Computed values

compound & system & theory & remark & result \\
\hline
water-induced Ge–H bond scission in the GeH(GeH$_3$)$_2$–H cluster model of Ge in aqueous media & in neat water with 4 additional explicit waters, direct route without adduct formation & ωB97M-V/C-PCM//B3LYP-D4 & this method missed its lab check & complexation free energy at 25 °C (reactant complex minus separated reactants) 43.8 kJ/mol; Gibbs energy of the activated complex minus that of the isolated reactants at 25 °C (Ge–O formation and Ge–H rupture with 5-fold hydrogen transfer) 205.6 kJ/mol; ΔG(separated reactants → product complex) at 25 °C 40.7 kJ/mol \\
aqueous cleavage of the Sn-O bond of Sn(OH)3-OZn(OH)(H2O)2 (a cluster model of an oxide of In, Ga, Zn or Sn, such as IGZO or ITO) by HF with H3O⁺ & 3 additional explicit water molecules, 1 M preassociated etchant, incoming ligand binds to the metal first & ωB97M-V/C-PCM//B3LYP-D4 & this method missed its lab check; includes the metal's uptake of water; the metal may hold too few waters; forms with a further bridge, which can be much lower, were left out & complexation free energy at 25 °C (reactant complex minus separated reactants) -153.0 kJ/mol; Gibbs energy of activation Δ‡G for TS1 measured from the isolated reactants (formation of the Sn-F bond, 25 °C) -137.7 kJ/mol; ΔG of the first intermediate (bond unbroken, new non-aqua ligand on the metal) vs. separated reactants at 25 °C -202.9 kJ/mol; G(TS2, 2 H transfers) − G(separated reactants) at 25 °C -156.7 kJ/mol; Gibbs free energy of the second intermediate (bond intact, new non-water ligand on the metal) relative to the separated reactants at 25 °C -162.6 kJ/mol; ΔG(separated reactants → product complex) at 25 °C -175.6 kJ/mol \\
Si–C bond cleavage in the SiC or SiCO cluster model Si(OH)$_3$-CH$_2$SiH$_3$ by HF$_2$⁻ in aqueous solution & extra explicit waters: 4, etchant: 1 M, mechanism: associative & ωB97M-V/SMD//B3LYP-D4 & this method missed its lab check & complexation free energy at 25 °C (reactant complex minus separated reactants) 6.4 kJ/mol; Gibbs energy of activation Δ‡G for TS1 measured from the isolated reactants (formation of the Si-F bond, 25 °C) 60.2 kJ/mol; ΔG$_{IM}$ relative to the sum of the isolated reactants (adduct intermediate, T = 25 °C) 34.9 kJ/mol; free energy of the second transition state (Si–C bond breaking, 3 hydrogen transfers) with respect to the isolated reactants at 25 °C 142.9 kJ/mol; ΔG(separated reactants → product complex) at 25 °C -76.5 kJ/mol \\
aqueous-phase oxidation of SiH$_2$(OH)-Ge(GeH$_3$)$_3$ (a model cluster for SiGe) with H$_2$O$_2$ at the Si-Ge bond & stepwise oxidative pathway, 1 M etchant, 3 added explicit waters & ωB97M-V/C-PCM//B3LYP-D4 & this method missed its lab check & complexation free energy at 25 °C (reactant complex minus separated reactants) 36.8 kJ/mol; relative Gibbs energy of intermediate 1 (adduct, 25 °C, separated reactants = 0) 97.4 kJ/mol; Gibbs free energy change from the separated reactants to the second intermediate, an adduct, at 25 °C 44.2 kJ/mol; Gibbs energy of the third transition state relative to the separated reactants (Ge-O forms, Si-Ge breaks, O-O breaks and H transfer, 25 °C) 85.2 kJ/mol; ΔG(separated reactants → product complex) at 25 °C -414.1 kJ/mol \\
Si–H bond-breaking reaction of Si(GeH$_3$)$_3$–H, a cluster model for SiGe, with OH⁻(aq) & extra explicit waters: 3, etchant: 1 M, mechanism: associative & r2SCAN-D4/SMD//B3LYP-D4 & this method missed its lab check & complexation free energy at 25 °C (reactant complex minus separated reactants) 31.0 kJ/mol; Gibbs energy of activation Δ‡G for TS1 measured from the isolated reactants (formation of the Si-O bond, 25 °C) 55.0 kJ/mol; relative Gibbs energy of intermediate 1 (adduct, 25 °C, separated reactants = 0) 30.1 kJ/mol; Gibbs free energy change ΔG on going from the separated reactants to the second TS (Si–H scission) at 25 °C 75.0 kJ/mol; ΔG(IM2) relative to isolated reactants (bond cleaved, new group on central atom, T = 25 °C) 53.8 kJ/mol; ΔG(separated reactants → product complex) at 25 °C -61.4 kJ/mol \\
the aqueous oxidation of the Si-Si bond of SiH2(OH)-SiH(SiH3)2 (a cluster model of silicon) by H2O2 & 3 further explicit waters, etchant at 1 mol/L, multistep oxidation & r2SCAN-D4/SMD//B3LYP-D4 & this method missed its lab check & complexation free energy at 25 °C (reactant complex minus separated reactants) 20.0 kJ/mol; relative Gibbs energy of intermediate 1 (adduct, 25 °C, separated reactants = 0) 54.2 kJ/mol; G(TS2, 2 H transfers) − G(separated reactants) at 25 °C 56.7 kJ/mol; Gibbs free energy change from the separated reactants to the second intermediate, an adduct, at 25 °C 38.3 kJ/mol; Gibbs energy of the third transition state relative to the separated reactants (Si-O forms, Si-Si breaks, O-O breaks and H transfer, 25 °C) 41.7 kJ/mol; ΔG(separated reactants → product complex) at 25 °C -486.4 kJ/mol \\
Si–O bond scission by HF in water for the SiH$_2$(OSiH$_3$)–OSiH$_3$ cluster model of hydrogen silsesquioxane (HSQ) & extra explicit waters: 3, etchant: 1 M, mechanism: associative & r2SCAN-D4/SMD//B3LYP-D4 & this method missed its lab check & complexation free energy at 25 °C (reactant complex minus separated reactants) 30.7 kJ/mol; first transition-state Gibbs energy referenced to infinitely separated reactants (silicon–fluorine bond formation and 2 hydrogen transfers, 25 °C) 42.1 kJ/mol; ΔG$_{IM}$ relative to the sum of the isolated reactants (adduct intermediate, T = 25 °C) 39.1 kJ/mol; relative Gibbs energy of TS2 at 25 °C (Si-O cleavage and 2 H transfers, separated reactants set to zero) 36.9 kJ/mol; ΔG(separated reactants → product complex) at 25 °C 26.1 kJ/mol \\
wet-etch step in which aqueous HF and H$_3$O⁺ together break the Si-O bond of SiH(OH)$_2$-OSiH$_3$ (a cluster representing HSQ) & 3 additional explicit water molecules, 1 M preassociated etchant, associative pathway & LC-ωPBE-D3(BJ)/SMD//B3LYP-D4 & this method missed its lab check & complexation free energy at 25 °C (reactant complex minus separated reactants) 31.3 kJ/mol; ΔG‡(TS1) vs. separated reactants (Si–F formation + H transfer, 25 °C) 64.6 kJ/mol; relative Gibbs energy of intermediate 1 (adduct, 25 °C, separated reactants = 0) 43.9 kJ/mol; TS2 free energy referenced to the free reactants (H-transfer step, T = 25 °C) 47.8 kJ/mol; Gibbs free energy change from the separated reactants to the second intermediate, an adduct, at 25 °C 41.2 kJ/mol; ΔG(separated reactants → product complex) at 25 °C 17.9 kJ/mol \\
the aqueous oxidation of the Ge-Ge bond of GeF3-GeH3 (a cluster model of germanium) by peracetic acid & 3 further explicit waters, etchant at 1 mol/L, multistep oxidation & ωB97M-V/C-PCM//B3LYP-D4 & this method missed its lab check & complexation free energy at 25 °C (reactant complex minus separated reactants) 26.4 kJ/mol; Gibbs energy of activation Δ‡G at 25 °C for step 1 (germanium–oxygen bond formation, germanium–germanium bond cleavage and hydrogen transfer) referenced to the separated reactants 50.2 kJ/mol; Gibbs energy of the first intermediate relative to the separated reactants (with the bond broken and nothing in its place, 25 °C) 9.4 kJ/mol; ΔG of IM2 relative to isolated reactants at 25 °C (bond broken, vacated site empty) 16.6 kJ/mol; Gibbs energy of the third intermediate relative to the separated reactants (with the bond broken and nothing in its place, 25 °C) 9.9 kJ/mol; Gibbs energy of the fourth transition state relative to the separated reactants (Ge-O forms, Ge-O breaks, O-O breaks and H transfer, 25 °C) 79.1 kJ/mol \\
the aqueous cleavage of the Si-N bond of Si(CH3)3-NHSiH3 (a cluster model of SiCN) by F⁻ & 3 further explicit waters, etchant at 1 mol/L, direct path with no adduct & ωB97M-V/C-PCM//B3LYP-D4 & this method missed its lab check & complexation free energy at 25 °C (reactant complex minus separated reactants) 37.8 kJ/mol; ΔG‡ relative to separated reactants (Si-F forming, Si-N breaking, H transfer, 25 °C) 112.2 kJ/mol; ΔG(separated reactants → product complex) at 25 °C 75.1 kJ/mol \\
acidic hydrolysis of SiCl$_3$-Cl with H$_3$O⁺ in aqueous solution (Si–Cl bond scission) & extra explicit waters: 3, etchant: 1 M, mechanism: associative & PBE0-D3(BJ)/SMD//B3LYP-D4 & this method missed its lab check; probably too high, as the hydronium must stay beside the bond & complexation free energy at 25 °C (reactant complex minus separated reactants) 47.0 kJ/mol; Gibbs energy of activation Δ‡G for TS1 measured from the isolated reactants (formation of the Si-O bond, 25 °C) 82.6 kJ/mol; ΔG$_{IM}$ relative to the sum of the isolated reactants (adduct intermediate, T = 25 °C) 67.3 kJ/mol; relative Gibbs energy of TS2 at 25 °C (Si-Cl cleavage and 2 H transfers, separated reactants set to zero) 76.1 kJ/mol; ΔG(separated reactants → product complex) at 25 °C 21.9 kJ/mol \\
the aqueous cleavage of the Si-F bond of Si(SiH3)3-F (a cluster model of silicon after a halogen's etch) by water (helped by HF) & 3 further explicit waters, etchant at 1 mol/L, associative path & r2SCAN-D4/SMD//B3LYP-D4 & this method missed its lab check & complexation free energy at 25 °C (reactant complex minus separated reactants) 29.2 kJ/mol; ΔG$_{IM}$ relative to the sum of the isolated reactants (adduct intermediate, T = 25 °C) 56.0 kJ/mol; Gibbs free energy of TS2 (Si–F bond cleavage with H transfer) relative to the separated reactants at 25 °C 66.6 kJ/mol; ΔG(separated reactants → product complex) at 25 °C 35.9 kJ/mol \\